Relaxed structures from a DFT study of these cases:
- an O vacancy with added 2 F near the interface of amorphous HfO2 on amorphous InGaZnO4
- an O vacancy near the interface of amorphous HfO2 on amorphous InGaZnO4

They can include metastable forms and reference structures, such as a clean host or a free molecule. Learned potentials proposed many of the starting structures, and made any amorphous part.

A periodic cell (F2Ga20Hf40In20O159Zn20), relaxed in HSE06:
261
Lattice="11 0 0 0 11 0 0 0 26.3517" pbc="T T T"
O 7.916 1.026 0.048
O 6.093 8.415 0.081
In 1.732 9.341 0.258
O 5.176 0.118 0.509
O 4.384 5.759 0.458
Ga 0.884 4.366 0.735
O 3.447 8.309 0.706
In 9.526 2.2 0.877
O 10.412 5.648 0.933
Zn 5.243 2.056 1.025
O 0.193 8.016 1.125
O 7.666 9.782 1.527
Zn 6.99 7.503 1.591
O 7.202 5.431 1.679
In 4.845 9.593 1.841
In 1.894 1.065 1.939
In 9.714 9.593 1.871
O 0.753 10.329 1.86
Zn 7.286 0.607 2.047
O 0.806 2.885 2.018
O 1.86 5.408 1.985
O 3.665 2.166 2.228
In 3.635 6.636 2.237
Ga 9.003 5.532 2.254
O 8.795 7.468 2.317
O 6.651 2.441 2.36
Ga 0.635 6.786 2.454
O 9.271 0.896 2.641
O 9.253 3.688 2.644
O 5.373 7.774 2.776
O 3.207 10.455 2.849
Zn 2.942 3.796 2.9
Zn 6.195 4.234 2.894
O 1.963 7.848 3.125
O 5.867 10.872 3.392
O 4.507 4.905 3.458
Ga 1.62 9.635 3.58
Zn 4.239 0.94 3.727
O 10.47 5.952 3.656
Zn 8.156 2.472 3.838
In 0.113 3.877 3.806
O 10.312 9.326 3.927
O 1.228 0.631 4.108
O 7.673 6.017 4.531
In 9.129 7.628 4.518
In 10.199 0.405 4.591
O 2.002 4.046 4.594
In 5.811 7.218 4.743
Ga 6.856 10.405 4.838
O 3.698 6.87 4.919
O 6.777 3.301 5.024
O 7.3 8.676 4.98
O 8.183 0.698 5.229
O 10.217 2.657 5.195
O 3.743 1.707 5.413
O 2.058 9.449 5.435
In 3.647 4.872 5.534
Ga 7.261 4.838 5.883
In 2.021 0.631 6.099
Zn 5.436 2.183 6.06
Ga 3.01 8.039 6.113
O 5.983 0.109 6.312
O 5.642 5.646 6.292
O 9.922 7.52 6.464
O 10.964 10.758 6.488
O 4.757 8.5 6.701
Zn 0.399 8.804 6.756
Ga 10.635 3.055 6.946
Ga 7.733 0.991 7.086
O 0.069 4.771 7.419
O 8.327 4.909 7.389
O 1.832 7.424 7.36
O 3.305 4.509 7.545
Ga 4.881 10.17 7.456
O 0.999 1.931 7.606
Ga 9.762 6.1 7.572
O 6.469 2.264 7.694
Zn 5.546 6.99 7.717
O 3.138 10.72 7.708
O 9.191 2.181 7.767
Zn 1.75 5.606 8.062
O 8.452 10.602 8.056
In 10.392 0.382 8.416
O 7.168 7.305 8.691
O 0.61 9.536 8.823
In 7.784 3.475 8.912
O 5.753 10.434 9.016
Zn 2.011 2.278 9.179
Ga 4.196 4.553 9.239
O 4.475 6.462 9.223
O 10.228 6.665 9.318
In 7.538 9.218 9.253
Ga 2.384 10.019 9.27
Zn 5.473 1.386 9.464
O 3.921 2.708 9.576
O 6.087 4.514 9.983
Ga 10.887 8.326 10.032
O 2.386 5.388 10.088
O 3.619 8.935 10.076
O 2.133 0.493 10.28
O 7.146 1.983 10.268
O 10.094 0.897 10.37
In 6.29 6.63 10.543
Ga 3.133 7.138 10.518
O 8.977 3.971 10.613
O 9.27 9.022 10.569
Ga 9.589 5.697 10.772
O 1.328 2.774 10.958
O 1.367 7.883 11.039
O 6.48 8.78 11.071
Ga 4.914 9.823 11.189
O 4.988 0.659 11.305
In 8.333 0.725 11.341
Zn 0.629 0.599 11.552
In 3.36 1.872 11.59
Ga 1.671 4.436 11.62
O 8.144 6.447 11.601
Zn 6.787 3.41 11.672
O 4.504 6.734 11.819
O 10.968 5.236 11.9
O 3.417 3.938 12.226
In 9.861 3.271 12.492
In 8.553 8.459 12.487
O 0.293 9.931 12.562
O 7.924 2.208 12.856
Ga 4.415 5.279 12.884
Ga 1.048 8.299 12.93
O 4.325 9.44 12.906
O 7.966 10.514 12.928
O 6.161 4.573 13.134
O 10.696 1.522 13.156
O 2.57 1.025 13.309
O 2.004 6.704 13.419
O 10.367 7.504 13.361
O 1.019 3.888 13.611
Zn 7.73 5.817 13.725
Zn 5.623 8.429 13.778
O 7.282 7.652 13.858
O 9.302 4.624 14.006
Zn 10.271 10.67 13.955
Hf 0.196 5.756 14.128
Zn 3.261 10.373 14.174
Hf 7.332 0.935 14.517
Hf 1.322 2.079 14.456
O 4.26 5.535 14.725
O 1.896 8.87 14.737
O 5.557 2.186 14.818
Hf 5.622 4.151 15.303
Hf 3.031 7.191 15.285
O 8.872 10.842 15.299
O 0.572 0.28 15.516
O 4.776 8.246 15.525
O 8.28 2.319 15.701
O 1.591 5.768 15.742
O 6.029 10.827 15.677
O 7.219 5.196 15.844
O 2.704 2.584 15.86
O 10.924 2.728 15.897
O 10.134 5.949 15.928
O 3.25 10.844 16.076
Hf 9.185 4.171 16.194
Hf 4.503 1.354 16.445
Hf 9.85 1.099 16.529
Hf 1.373 9.718 16.699
O 7.68 7.923 16.809
Hf 6.038 9.151 16.97
O 5.05 3.627 17.065
O 10.877 8.222 17.105
O 2.499 7.843 17.163
Hf 0.552 6.303 17.416
Hf 1.66 3.205 17.528
O 10.804 4.231 17.646
O 10.354 10.561 17.753
Hf 7.077 6.25 17.851
O 5.816 1.319 17.99
O 8.375 4.59 17.978
O 5.361 7.411 18.026
Hf 9.136 8.758 18.103
O 7.578 10.085 18.248
O 9.296 1.906 18.305
O 3.368 2.167 18.324
O 1.961 5.035 18.376
O 2.175 10.198 18.412
O 4.987 9.903 18.581
O 0.909 1.818 18.729
Hf 5.214 2.963 19.073
F 6.031 4.964 19.109
Hf 3.636 8.422 19.066
O 8.28 7.173 19.162
Hf 9.793 3.695 19.355
O 10.64 6.098 19.354
Hf 9.996 0.413 19.646
Hf 6.393 0.169 19.709
Hf 2.602 0.745 19.721
O 1.77 7.715 19.744
O 10.137 9.148 19.871
O 6.944 2.318 20.042
F 3.581 5.433 20.013
Hf 1.492 5.738 20.348
O 4.598 1.23 20.353
O 8.605 4.675 20.624
O 3.047 9.88 20.643
O 8.271 10.984 20.644
O 0.442 4.037 20.71
O 0.722 0.187 20.751
O 9.848 2.109 20.786
O 4.379 7.688 20.801
O 5.021 3.727 21.035
Hf 9.301 6.578 20.966
Hf 0.895 9.077 21.055
O 2.406 2.18 21.3
O 6.073 10 21.477
Hf 7.155 3.572 21.64
O 0.185 7.076 21.734
Hf 4.526 5.772 21.828
O 7.996 7.865 21.8
Hf 0.505 2.265 21.867
O 2.435 5.885 22.145
O 6.516 5.448 22.163
Hf 4.234 9.242 22.295
Hf 8.007 9.8 22.311
Hf 4.175 2.271 22.372
O 2.141 8.684 22.645
O 10.152 9.592 22.553
O 4.054 0.239 22.871
O 9.011 5.79 22.914
O 6.148 2.318 22.95
O 8.521 3.107 23.168
O 5.066 7.437 23.195
O 4.105 4.28 23.262
O 0.7 0.839 23.473
O 0.349 3.384 23.533
Hf 1.491 6.999 23.523
Hf 7.279 6.798 23.563
O 8.577 0.218 23.915
O 7.351 8.815 24.059
O 3.28 2.112 24.335
Hf 9.668 4.414 24.308
Hf 10.438 10.458 24.355
O 6.149 0.294 24.614
Hf 7.378 1.968 24.553
O 0.069 6.035 24.642
O 3.967 9.3 24.569
O 2.94 6.375 24.746
Hf 4.147 0.254 24.928
O 5.903 5.843 24.872
O 0.619 8.657 24.912
Hf 1.216 2.084 25.035
Hf 4.017 4.372 25.243
O 8.462 6.348 25.31
Hf 4.576 7.433 25.361
O 8.294 3.547 25.638
O 5.572 3.109 25.774
Hf 7.302 10.016 25.786
O 10.793 0.847 25.907
O 10.763 3.386 25.944
Hf 10.133 7.291 25.888
O 9.319 9.288 25.87
O 2.28 3.704 26.041
O 2.38 0.403 26.152
Zn 6.913 4.835 26.211
